Calculated properties

Compound & System & Method & Remark & Result \\
\hline
thermal ALD of ScSi on Sc/Si-terminated ScSi(010) (axes c < a < b) from Sc(N(CH3)2)3, then SiH3CH3 & doses: 10 Pa for 2 s then 100 Pa for 10 s, with 5 s purges & a mean-field microkinetic model on RPBE//rev-vdW-DF2 (worse than guessing on published processes) & this model missed its lab check; the model has no silicide that is richer in Si; growth from the precursor alone may be false; the model has no sink for the precursor's carbon, so any that stays limits growth; saturation is unsure, as dense layers rebuild the surface; no growth of ScSi, with solid C favoured; that may be false, as this functional puts deposition too far uphill & net number of Sc atoms deposited per unit area per cycle at 100 °C 0.00 atoms/nm²; net number of Sc atoms deposited per unit area per cycle at 200 °C 0.00 atoms/nm² \\
thermal ALD of Al3Sc on Al/Sc-terminated Al3Sc(111) from Sc(Me-amd)3, then Al(CH3)3, then H2 & doses: 10 Pa for 2 s then 100 Pa for 10 s then 100 Pa for 10 s, with 5 s purges, Me-amd: N,N'-dimethylacetamidinate & a mean-field microkinetic model on rev-vdW-DF2 (worse than guessing on published processes) & this model missed its lab check; the precursor already loosens a ligand as it lands; the model has no sink for the precursor's carbon, so any that stays limits growth; saturation is unsure, as dense layers rebuild the surface; the cycles deposit an excess of the co-reactant's metal, with solid AlN favoured; the co-reactant alone keeps depositing its own metal & net number of Sc atoms deposited per unit area per cycle at 400 °C 0.00 atoms/nm² \\